rev-vdW-DF2//r2SCAN+rVV10 gives the reaction As4(g) → As4* (adsorption of a growth species) on clean GaP(110) surface (simulation cell of area 1.25 nm²) (remark: not checked against measurements) an adsorption energy (negative if bound) of -0.70 eV. r²SCAN predicts that a Ta-for-Zr substitution adjacent to an O monovacancy in monoclinic ZrO₂ (space group #14) (charge state -1, at the O site coordinated by 4 Zr at 2.15–2.27 Å) (remark: the vacancy's electrons may be shared out unevenly) has a Bader charge of O (one atom 3.8 Å from the defect's centre) of -1.31 e, a Bader charge of Zr (one atom 3.9 Å from the defect's centre) of 2.64 e, a Bader charge of Zr (one atom 4.3 Å from the defect's centre) of 2.63 e, a Bader charge of O (one atom 4.3 Å from the defect's centre) of -1.31 e, a Bader charge of Zr (one atom 4.4 Å from the defect's centre) of 2.64 e and a Bader charge of Zr (one atom 4.9 Å from the defect's centre) of 2.65 e. r2SCAN+rVV10 predicts that a single Mn adatom on β-Si3N4(10-10) with 4.5 NH2 and 4.5 NH per nm² (unreacted with the surface) (remark: this method missed its lab check) has a binding energy against the free atom (positive if bound) of 0.66 eV. LC-ωPBE-D3(BJ)/SMD//B3LYP-D4 predicts that the aqueous cleavage of the Si-O bond of Si(C6H5)(OH)2-OSiH3 (a cluster model of a low-k film or a silane's monolayer) by F⁻ (3 further explicit waters, etchant at 1 mol/L, associative path) (remark: this method missed its lab check) has a Gibbs energy barrier at 25 °C (largest rise from the reactants or any minimum reached first) of 66.6 kJ/mol and a log10 of the Eyring rate per bond in s⁻¹ (25 °C, 1 mol/L of etchant) of 1.1. TASK on r2SCAN geometries gives H-doped MgZnO₂ (Pmc2₁) with 1.56% of the O sites replaced by H (6.6×10²⁰ cm⁻³) (ordered alloy, periodic array of neutral dopants, site beside 2 Mg and 2 Zn, at the undoped r2SCAN lattice, site symmetry m, no spin-orbit coupling) (remark: not checked against measurements; another form is close in energy, and other methods may prefer it) a band velocity relative to the undoped band's (corrected for the array's band folding, at the Fermi surface) of 0.81, a spectral weight kept by the unfolded band (at the Fermi surface) of 83 %, a share of the band on H (at the Fermi surface) of 0.6 % and a share of the band on the replaced atom before doping (at the Fermi surface) of 1.0 %. r²SCAN gives a Pt-for-Al substitution in cubic RhAl (space group #221) a Bader charge of Pt of -0.80 e, a magnetic moment of Pt of 0 μB, a relaxation volume of 4.4 Å³, a shortest Pt-Rh distance of 2.67 Å and a shortest Pt-Al distance of 2.92 Å. PBEsol predicts that a Ti-for-Zr substitution in B1 ZrN (remark: not checked against measurements) has a change in formation energy at a hydrostatic volume change of -1.5% of -113 meV, a change in formation energy at a hydrostatic volume change of +1.5% of 106 meV, a change in formation energy at -2% biaxial strain in the (001) plane of -273 meV, a change in formation energy at +2% biaxial strain in the (001) plane of 202 meV, a change in formation energy at -1% strain under uniaxial stress along [100] of -54 meV and a change in formation energy at +1% strain under uniaxial stress along [100] of 45 meV. LAK on r2SCAN geometries gives an O atom (bonded to 1 In, 2 Ga and 1 Zn; 3.60 Å from the defect) at interstitial H (charge -1; as H on metal; nearest metals In at 1.8 Å, In at 1.9 Å, Ga at 2.9 Å, Ga at 3.0 Å and Ga at 3.1 Å) in amorphous mixed oxide of indium, gallium and zinc in the atomic proportions 3:2:1 (remark: such values missed their lab check; a learned potential made the glass; usually not the lowest form at this charge; includes a lasting rearrangement of the glass) a quadrupole coupling C_Q of ¹⁷O of -1.12 MHz. TASK on r2SCAN+rVV10 geometries gives a shorted capacitor of polar (Pca21) Hf0.5Zr0.5O2 (001) between Ti-ended TiN(111) electrodes (8 cation planes thick, ordered alloy, rock-salt TiN strained to fit the film, abrupt single-domain model, polarization counted from cubic fluorite, with W in place of the metal of the electrode's first plane at its top interface, polarized toward the top interface) (remark: not checked against measurements; the reference film became distorted at an interface) a shift of the top interface's electron barrier from the unmodified interface's of 1.43 eV. LAK on r2SCAN geometries predicts that an O atom (bonded to 1 In and 2 Ga; to 2 Ga without the defect; 3.00 Å from the defect) at an O vacancy holding two H (charge +2; as one H on metal and a hydroxyl; the missing O was bonded to 2 In and 1 Ga; nearest metals Ga at 1.9 Å, In at 2.7 Å, Ga at 3.0 Å, Ga at 3.2 Å and In at 3.4 Å) in amorphous In-Ga oxide (In:Ga = 1:2) (remark: such values missed their lab check; a learned potential made the glass) has a quadrupole coupling C_Q of ¹⁷O of 4.11 MHz. LAK on r2SCAN geometries predicts that an In atom (neighbours O at 2.11, 2.15, 2.18, 2.19, 2.20 and 2.30 Å; nearest metal In at 3.16 Å; 5.14 Å from the defect) at an O vacancy holding one H (charge 0; as H on metal; the missing O was bonded to 2 In and 1 Ga; nearest metals In at 2.1 Å, Ga at 2.2 Å, In at 2.4 Å, Zn at 3.8 Å and In at 3.9 Å) in amorphous mixed oxide of indium, gallium and zinc in the atomic proportions 10:1:1 (remark: a learned potential made the glass; it may ionize in a larger cell; this form is never the stable one in HSE06) has a net s spin on the atom (in its PAW sphere) of 0.002 electrons, a net p spin on the atom (in its PAW sphere) of 0.000 electrons and a net d spin on the atom (in its PAW sphere) of 0.000 electrons. PBEsol ΔSCF on HSE06 geometries gives an O atom (bonded to 2 Si at 1.60 to 1.63 Å with an angle of 158°; 3.5 Å from the defect's centre; 1.0 Å into the Si from the interface) at a Si dangling bond (backed by three Si, a model of the Pb1 centre) with added O (charge 0; spin moment 1 μB; 0.6 Å into the Si from the interface) in a stack of (001)Si/SiO₂ structure (remark: atoms' shifts narrowly missed their lab check; one small model of the interface; the mean of any spin-split line; the defect has rebonded away from its first site) a core-level O 1s binding-energy shift (relative to the same atom without the defect) of -0.03 eV. CCSD(T)//ωB97X-D3(BJ) gives the gas-phase dissociative electron attachment e⁻ + Si(tBu)Cl3 → SiCl3 + tBu⁻ (remark: not checked against measurements) a thermochemical threshold energy at 0 K of 3.77 eV. r²SCAN predicts that interstitial Sn diffusion in hexagonal TaN (space group #187) (remark: not checked against measurements) has an energy of the true interstitial above the lowest form, where it takes a host atom's site of 1.96 eV. B2GP-PLYP-D3(BJ)//ωB97X-D3(BJ) gives the gas-phase dissociative ionization e⁻ + Hf(NMe2)3(OEt) → Hf(NMe2)2(OEt) + NMe2⁺ (rearranged) + 2 e⁻ (remark: not checked against measurements) a thermochemical threshold energy at 0 K of 9.88 eV. HSE06 on r2SCAN geometries gives an In atom (bonded to 5 O; 3.46 Å from the defect) at an O vacancy holding one H (charge +1; as H on metal; the missing O was bonded to 1 In and 2 Ga; nearest metals Ga at 1.6 Å, In at 2.5 Å, Ga at 2.8 Å, Ga at 2.8 Å and In at 3.2 Å) in amorphous mixed oxide of indium, gallium and zinc in the atomic proportions 2:3:1 (remark: such values missed their lab check, which had only other elements; a learned potential made the glass; includes a lasting rearrangement of the glass) a quadrupole coupling C_Q of ¹¹⁵In of -257 MHz. DD-r2SCAN predicts that a Rh-for-In substitution in cubic In₂O₃ (In site, CN = 6 (O), d_avg = 2.18 Å, M = 2 μB (q = +2), 1 μB (q = +1)) (remark: such values missed their lab check) has an emission width at 0 K (electron capture at charge +2) of 0.49 eV. rev-vdW-DF2 predicts that CH₃CHI adsorbed on the Ru(0001) surface precovered with 9.8 × 10^14 CO/cm² (A = 1.02 nm²) (remark: an adsorbed state may be short-lived) has a net Bader charge on the adsorbate of 0.12 e, a work function change on adsorption of -0.66 eV and a highest harmonic wavenumber of the adsorbate of 3073 cm-1. G0W0@ωB97X-D3(BJ)//ωB97X-D3(BJ) gives gaseous TiCp(NH2)3 (name: triamido(cyclopentadienyl)titanium) (remark: not checked against measurements) a binding energy of occupied level 7 (counted from the highest, with levels of like energy grouped) of 13.2 eV, a binding energy of occupied level 8 (counted from the highest, with levels of like energy grouped) of 13.6 eV, a binding energy of occupied level 9 (counted from the highest, with levels of like energy grouped) of 13.8 eV, a binding energy of occupied level 10 (counted from the highest, with levels of like energy grouped) of 15.4 eV, a binding energy of occupied level 11 (counted from the highest, with levels of like energy grouped) of 15.6 eV and a binding energy of occupied level 12 (counted from the highest, with levels of like energy grouped) of 17.6 eV. DD-r2SCAN gives substitutional Ge adjacent to substitutional Zn in diamond cubic Si (space group #227) (total magnetization (μB): 2 for q = 0, 1 for q = -1) (remark: the spin is unsure; from an extrapolated curve; such values missed their lab check) a relaxation energy (charge 0, from the geometry of charge -1) of 0.10 eV and a Huang Rhys factor (charge 0, from the geometry of charge -1) of 4.4. LC-ωPBE-D3(BJ)/SMD//B3LYP-D4 predicts that MoO₂(OH)–OMoO₂OH + H2O (aqueous Mo–O cleavage, MoO₃ cluster model) (1 M etchant, no further explicit water, hydrolysis) (remark: this method missed its lab check; includes the metal's uptake of water; the metal may hold too few waters; forms with a further bridge, which can be much lower, were left out) has a Gibbs energy of the reactant complex relative to the separated reactants (25 °C) of 7.9 kJ/mol, a Gibbs energy of the transition state relative to the separated reactants (Mo-O breaks, 25 °C) of 35.2 kJ/mol and a Gibbs energy of the product complex relative to the separated reactants (25 °C) of 30.4 kJ/mol. r2SCAN with HSE06 band edges predicts that Ag on Al's site in InAlP2 (space group P-4m2) (in the growth that favours it most, with chemical potentials relative to the elements of 0 eV for Ag and -1.42 eV for Al) (remark: not converged with the cell's size; not checked against measurements) has a formation energy with Fermi level at valence band top (charge +1) of 1.98 eV. r²SCAN predicts that an O atom (bonded to 2 In and 2 Zn; 2.66 Å from the defect) at interstitial H (charge +1; as a hydroxyl; nearest metals Zn at 2.5 Å, Zn at 2.5 Å, In at 2.7 Å, In at 3.0 Å and In at 3.0 Å) in a-In-Zn-O (cation ratio In:Zn = 1:1) (remark: not checked against measurements; a learned potential made the glass; without the cell's charged background, about 0.2 eV higher per unit of positive charge; with the core hole its sign may differ) has an initial-state O 1s binding-energy shift (relative to its element's mean in the defect-free film) of 0.14 eV and an initial-state O 1s binding-energy shift (relative to the same atom without the defect) of 0.07 eV. r²SCAN gives a Ga atom (bonded to 5 O; to 4 O without the defect; 3.41 Å from the defect) at an O vacancy (charge +2; the missing O was bonded to 3 Ga; nearest metals Ga at 1.8 Å, Ga at 2.1 Å, Ga at 2.4 Å, Ga at 2.8 Å and Ga at 3.3 Å) in Ga₂O₃ in the amorphous state (remark: not checked against measurements; a learned potential made the glass; the structure isn't a minimum in HSE06; includes a lasting rearrangement of the glass; without the cell's charged background, about 0.2 eV higher per unit of positive charge; with the core hole its sign may differ) an initial-state Ga 1s binding-energy shift (relative to its element's mean in the defect-free film) of -0.24 eV and an initial-state Ga 1s binding-energy shift (relative to the same atom without the defect) of -0.30 eV. r2SCAN ΔSCF on r2SCAN+rVV10 geometries gives a Cl atom (bonded to 2 Hf of the surface) of reacted Si2Cl6 (split into Cl5FSi2 (with F from the slab, on Hf) and Cl (on Hf)) on F/a-HfO₂ at 6.7 F atoms nm⁻² (surface concentration Γ = 0.84 nm⁻²) (remark: not checked against measurements; one small patch, and a learned potential made the glass; the surface is metastable, as it has a lower form; other products may be lower) a core-level Cl 2p3/2 binding-energy shift (relative to Cl bonded to Si in gaseous Si2Cl6) of -1.88 eV, an initial-state part of the Cl 2p3/2 shift (relative to Cl bonded to Si in gaseous Si2Cl6) of -0.52 eV and a final-state (screening) part of the Cl 2p3/2 shift (relative to Cl bonded to Si in gaseous Si2Cl6) of -1.36 eV. RPBE//rev-vdW-DF2 gives the reaction Si3H8* → SiH3SiH2* + SiH3* on Co/Si-terminated CoSi(100) precovered with 8.5 Cl per nm² (1.17 nm² cell) (remark: the surface itself rearranges; no saddle, and the path may rise further; the top lies below the separated reactants or products) an energy of the proposed path's top relative to the gas-phase reactant of 3.05 eV. r2SCAN+rVV10 predicts that the removal of one surface atom as H2O(g) on fluorinated α-Al2O3(0001), with 15.3 bridging F per nm², after adsorbing 4.4 HF per nm² (1.37 nm² cell) (remark: not checked against measurements; a rebuilt layer, which a real surface needn't reach; an upper bound) has a removal energy (at the easiest site found, with any ligands taken from the surface) of 1.66 eV. r2SCAN+rVV10 gives a single F adatom on bare CoSi2(111), ending in a Si-Co-Si trilayer a distance to the nearest Si atom (at its lowest site) of 1.61 Å, a height above the clean surface's outermost atom (at its lowest site) of 1.53 Å, a Bader charge (at its lowest site) of -0.87 e and a magnitude of its Hirshfeld spin moment (at its lowest site) of 0.00 μB. PBEsol predicts that a 4-atom Sn cluster on bare TaC(100) (lowest form found, unreacted with the surface) (remark: the same calculation in r2SCAN+rVV10 missed its lab check; the program warned about an electronic state) has a binding energy per atom against free atoms (positive if bound) of 3.86 eV. PBE0-D3(BJ)//ωB97X-D3(BJ) predicts that the gas-phase process WOCl₄·py + e⁻ → [WOCl₃·py]⁺ + Cl⁻ + e⁻ (py: pyridine) (remark: not checked against measurements) has a thermochemical threshold energy at 0 K of 6.25 eV. r²SCAN predicts that Rh on Nb's site in NbC (space group Fm-3m) has a Bader charge of Rh of 0.57 e, a magnetic moment of Rh of 0 μB, a relaxation volume of -1.7 Å³ and a shortest Rh-C distance of 2.24 Å. HSE06-D3(BJ) on r2SCAN+rVV10 geometries gives a bilayer of α-In2Se3-type Al2Te3 (fourfold side down) in AbBcA CbBaC stacking (stacking listed bottom to top, anions in uppercase) (remark: not checked against measurements; rough, as the gap is nearly or fully closed) an electrostatic potential step (vacuum above minus below) of -2832.3 mV.